DFT results

Crystal, System, Method, Shortest O–Mo bond length between adsorbate and surface [Å], Longest intra-adsorbate C-H bond length [Å], d_C–O of the adsorbed species [Å], d_O–H of the adsorbed species [Å]
"CH3OH* on F-precovered Mo(321), 10.8 F nm⁻²", in-plane cell area 1.11 nm², rev-vdW-DF2, 2.30, 1.10, 1.47, 1.01